ordered Sn0.5625Si0.4375 (Cm) | DFT (LDA) (remark: doubtful: it includes the strain energy of another functional's geometry) | heat of formation: 0.1 eV/atom
zinc(II) oxide (P63mc), substitutional Cu impurity at the Zn site (Cu_{Zn}) (site 1 of 2), dopant: Cu, 25% | DFT (r2SCAN) | cell length a: 3.212 Å | c-axis length: 10.54 Å | ⟨d⟩ from the doped site to its 4 NNs: 1.973 Å | per-atom volume change ΔV/V0: -0.994 %
BiTaS2Se2 (Cm), sheet, 2 layers | DFT (LDA) (remark: doubtful) | electronic DOS in a window of about ±0.2 eV centered on the Fermi energy: 0.264 states/eV per atom
θ-Al2O3 (C2/m), Zn substituting for Al (4-fold site), 1 in 16 | DFT (PBEsol) (remark: doubtful) | M_tot per cell: 0.000 μ_B | maximum atom-resolved spin moment: 0.000 μ_B
(110) potassium bismuth disulfide surface (P4/mmm), 11.8 Å thin film | DFT (PBEsol) | VBM depth below vacuum: 4.4 eV
ordered WS1.5Se0.5 (Pm), two-dimensional crystal, number of layers: 1 | vdW-DF-C09 | calculated minimum vertical band gap: 1.866 eV
Al4PBi2Sb (I-42m) | PBEsol+D3 | calculated Eg: 0.5 eV
(010) SnCuAg2 surface (P21/m), 6.8 Å thin film | DFT (LDA) (remark: doubtful: the k-mesh, or the interpolation on it, may be too coarse) | electronic DOS in a window of about ±0.2 eV centered on the Fermi energy: 0.366 states/eV per atom